First-principles data

Task: estimate the DFT-PBE result for GeSnO4 in Cmmm, orthorhombic.
Answer: cell volume per atom 11.2 Å3/atom

Q: What does DFT (LDA) give for the (11-20) surface plane of ScInN2 in P3m1, trigonal (5.3 Å film)?
A: The IP is 4.55 eV.

Q: What does DFT-PBEsol give for cubic spinel zinc indate?
A: The formation energy is -1.60 eV per atom.

Task: estimate the DFT-PBEsol result for CuAu-I ordered InGaAs2.
Answer: a-axis lattice constant 4.152 angstrom and unit cell dimension c 5.912 angstrom

Q: What does MACE-MPA-0+D3(BJ) (machine-learned potential) give for beryllium-site boron (B_Be) in beryllium bromide in P3_121, trigonal (1 in 9)?
A: The substitution energy E_sub is 3.17 eV.

Task: estimate the PBE+D3(BJ) result for an atomically thin sheet of ZrSn3Se8 in P-3m1, trigonal (2 layers).
Answer: energy of cleavage 0.41 J/m2

Q: What does DFT-PBE give for CoNiTe4 in P-3m1?
A: The frequency of the lowest Γ-point optical mode (negative values denote imaginary frequencies) is 19.32 1/cm.

Task: estimate the rSCAN result for Co3NiSi8 in Pm-3m, cubic.
Answer: density of states N(E) averaged over approximately E_F ± 0.4 eV 0.247 states/eV per atom

Task: estimate the DFT-PBEsol result for the (11-20) surface of TaNbP2 in P-6m2 (4.9 Å film).
Answer: work function φ 4.45 eV

Q: What does SevenNet-0 (machine-learned potential) give for the (10-10) surface plane of NiAs-type vanadium phosphide in P6_3/mmc, hexagonal (8.0 Å film)?
A: The E_surf is 1.38 J/m2.

Q: What does DFT-PBE give for the (0 0 1) surface plane of yttrium niobate in P2/c, monoclinic (8.0 Å film)?
A: The E_surf is 0.80 J/m2.

Task: estimate the r2SCAN+SOC result for the (0 1 0) surface plane of Ta2Mo2AsP3 in Cm, monoclinic (8.3 Å film) (remark: doubtful: it includes the strain energy of another functional's geometry).
Answer: E_surf 2.49 J/m2

Q: What does revTPSS give for the (11-20) surface plane of AsP in R3m, rhombohedral (9.1 Å film)?
A: The electron affinity (EA) is 4.75 eV.

Q: What does DFT (LDA) give for HfTa2MoW2C6 in Pm, monoclinic?
A: The density of states N(E) averaged over approximately E_F ± 0.4 eV is 0.381 states/eV per atom.

Q: What does PET-OMAD-S+D3(BJ) (machine-learned potential) give for W2Mo2Te3SSe4 in Pm, monoclinic?
A: The G_VRH is 40.45 GPa, the Young's modulus (Voigt–Reuss–Hill average) is 102.2 GPa, the highest zone-center phonon frequency of the computed cell is 395.5 1/cm, the mixing energy relative to WMoS2Se2 and WMoTe2Se2 in the Pm structure is 4.954 meV/atom and the Voigt-Reuss-Hill Poisson ratio ν_VRH is 0.263.

Q: What does DFT (LDA) give for the (1 1 0) surface plane of HfW in Pm-3m, cubic (7.0 Å film)?
A: The work function φ is 4.81 eV.